Simulation summary

A surface Cu atom (bonded to 9 Cu, and to N of the adsorbate; 0.2 Å above the adsorbate-free surface's top heavy atom) beside intact adsorbed BuNH2 on bare Cu(111) (coverage 1.14 per nm²) was studied in r2SCAN on r2SCAN+rVV10 geometries, where its Bader charge of Cu (ground state) equals 0.16 e and its Bader charge of Cu (with the core hole, counting its charge) equals 0.66 e. Within DFT-r2SCAN, an extra Cu atom in amorphous ZrSiO4 (charge +1, mean over cells) (remark: a learned potential made the glass) is found to have a Bader charge of Cu (at the start of migration) of 0.73 e, a net spin moment (at the start of migration) of 0 μB, a distance from Cu to its nearest atom (at the start of migration) of 1.85 Å and a strain energy of the glass (at the start of migration) of 0.65 eV. A surface Cu atom (bonded to 2 O; 0.7 Å below the surface's top heavy atom; one of 12 alike) of pristine Cu2O(111) was studied in r2SCAN on r2SCAN+rVV10 geometries (remark: another termination may be more stable; the surface is metastable, as it has a lower form), where its Bader charge of Cu (ground state) equals 0.60 e and its range of the initial-state Cu 2p3/2 shifts over the like atoms (highest less lowest) equals 0.54 eV. Within DFT-r2SCAN, Cu_Ni substitutional defect in amorphous Ni55W45 (mean over sites) (remark: a learned potential made the glass) is found to have a Bader charge of Cu of -0.27 e, a Bader volume of Cu of 11.3 Å³, a magnetic moment of Cu of 0.0 μB and a distance from Cu to its nearest atom of 2.35 Å. Within DFT-r2SCAN, an Cu atom inserted into amorphous La2Si2O7 (charge +1, mean over cells) (remark: a learned potential made the glass) is found to have a Bader charge of Cu (at the transition state of migration) of 0.69 e, a net spin moment (at the transition state of migration) of 0 μB, a distance from Cu to its nearest atom (at the transition state of migration) of 1.90 Å and a strain energy of the glass (at the transition state of migration) of 1.19 eV. an extra Cu atom in amorphous Ni60Nb40 (relaxed from the largest voids, mean over sites) was studied in DFT-r2SCAN (remark: a learned potential made the glass), where its Bader charge of Cu (at rest) equals -0.49 e, its Bader volume of Cu (at rest) equals 12.5 Å³, its magnetic moment of Cu (at rest) equals 0.0 μB and its distance from Cu to its nearest atom (at rest) equals 2.33 Å. an Cu atom inserted into amorphous As2Se3 (charge 0, mean over cells) was studied in DFT-r2SCAN (remark: a learned potential made the glass; charge or spin leaves the guest in some cells), where its Bader charge of Cu (at the transition state of migration) equals 0.45 e, its net spin moment (at the transition state of migration) equals 1 μB, its distance from Cu to its nearest atom (at the transition state of migration) equals 2.33 Å and its strain energy of the glass (at the transition state of migration) equals 1.14 eV. Within r2SCAN+rVV10, one Cu atom on free-standing pristine monolayer 1H-MoS2, at 4% biaxial tension (where it lands) is found to have a Bader charge of Cu of 0.58 e, a shortest Cu-S distance of 2.23 Å and a shortest Cu-Mo distance of 2.62 Å. Within DFT-r2SCAN, Cu_i in Nb2N in No. 162 is found to have a Bader charge of Cu of -0.84 e, a magnetic moment of Cu of 0.0 μB, a relaxation volume of 10.9 Å³, a shortest Cu-Nb distance of 2.36 Å and a shortest Cu-N distance of 2.57 Å. Within r2SCAN+rVV10, one Cu atom on free-standing monolayer 1T-SnS2 with two S vacancies, one in each face and as close as they can be (where it lands) is found to have a Bader charge of Cu of 0.40 e, a Hirshfeld moment of Cu of 0.20 μB, a net spin moment of 1 μB, a shortest Cu-S distance of 2.13 Å and a shortest Cu-Sn distance of 2.52 Å. Within DFT-r2SCAN, an extra Cu atom in amorphous Zr2Al2O7 (charge -1, mean over cells' lowest sites) (remark: a learned potential made the glass; charge or spin leaves the guest in some cells) is found to have a Bader charge of Cu of 0.29 e and a net spin moment of 0 μB. an Cu atom inserted into amorphous Na2Si2O5 (charge -1, mean over cells' lowest sites) was studied in DFT-r2SCAN (remark: a learned potential made the glass), where its Bader charge of Cu equals -0.04 e and its net spin moment equals 0 μB. Within DFT-r2SCAN, an Cu atom inserted into amorphous Ge2As3Se5 (charge -1, mean over cells' lowest sites) (remark: a learned potential made the glass; the guest binds to a flaw of the glass in some cells) is found to have a Bader charge of Cu of 0.33 e and a net spin moment of 0 μB. an Cu atom inserted into amorphous CaMgSi2O6 (charge +1, mean over cells' lowest sites) was studied in DFT-r2SCAN (remark: a learned potential made the glass), where its Bader charge of Cu equals 0.62 e and its net spin moment equals 0 μB. Within DFT-r2SCAN, vacancy-mediated Cu diffusion in Re in No. 194 (on Re's site, paired with a vacancy of Re) is found to have a Bader charge of Cu (in the lowest state) of -0.13 e, a magnetic moment of Cu (in the lowest state) of 0.0 μB, a relaxation volume (in the lowest state) of -7.6 Å³ and a shortest Cu-Re distance (in the lowest state) of 2.70 Å. Within DFT-r2SCAN, vacancy-mediated Cu diffusion in MoSi2 in No. 139 (on Si's site, paired with a vacancy of Si) is found to have a Bader charge of Cu (in the lowest state) of -0.13 e, a magnetic moment of Cu (in the lowest state) of 0.0 μB, a relaxation volume (in the lowest state) of -0.9 Å³, a shortest Cu-Si distance (in the lowest state) of 2.44 Å and a shortest Cu-Mo distance (in the lowest state) of 2.66 Å. Within DFT-r2SCAN, an extra Cu atom in amorphous sp²-bonded BN (charge +1, mean over cells' lowest sites) (remark: the glass is a bond-switching model; the guest binds to a flaw of the glass in some cells) is found to have a Bader charge of Cu of 0.61 e and a net spin moment of 0 μB. an Cu atom inserted into amorphous MgAl2O4 (charge +2, mean over cells' lowest sites) was studied in DFT-r2SCAN (remark: a learned potential made the glass), where its Bader charge of Cu equals 1.15 e and its net spin moment equals 1 μB. Within DFT-r2SCAN, vacancy-mediated Cu diffusion in Mo2C in No. 60 (on Mo's site, paired with a vacancy of Mo, axes a < c < b) is found to have a Bader charge of Cu (at the transition state) of 0.26 e, a magnetic moment of Cu (at the transition state) of 0.0 μB, a relaxation volume (at the transition state) of -5.5 Å³ and a shortest Cu-C distance (at the transition state) of 2.04 Å. an Cu atom inserted into amorphous Al3O3N (charge -1, mean over cells' lowest sites) was studied in DFT-r2SCAN (remark: a learned potential made the glass), where its Bader charge of Cu equals -0.63 e and its net spin moment equals 0 μB. Cu_Mo in Mo2N in No. 141 was studied in DFT-r2SCAN, where its Bader charge of Cu equals 0.21 e, its magnetic moment of Cu equals 0.0 μB, its relaxation volume equals 0.2 Å³, its shortest Cu-N distance equals 2.18 Å and its shortest Cu-Mo distance equals 2.72 Å. an extra Cu atom in amorphous Ga2O3 (charge +2, mean over cells' lowest sites) was studied in DFT-r2SCAN (remark: a learned potential made the glass), where its Bader charge of Cu equals 1.15 e and its net spin moment equals 1 μB. Within DFT-r2SCAN, copper on a zinc site at an I2-type (0001) stacking fault in ZnO in No. 186 (charge -1) (remark: the charge may not stay on the guest) is found to have a Bader charge of Cu (on the site nearest the fault plane) of 0.85 e, a distance from Cu to its nearest atom (on the site nearest the fault plane) of 1.986 Å, a Bader charge of Cu (far from the fault) of 0.91 e and a distance from Cu to its nearest atom (far from the fault) of 1.978 Å. an added Cu atom in a-SiCN:H (H content 39 at.%) (charge 0, mean over cells) was studied in DFT-r2SCAN (remark: the glass is a bond-switching model), where its Bader charge of Cu (at the start of migration) equals 0.36 e, its net spin moment (at the start of migration) equals 1 μB, its distance from Cu to its nearest atom (at the start of migration) equals 1.78 Å and its strain energy of the glass (at the start of migration) equals 3.28 eV.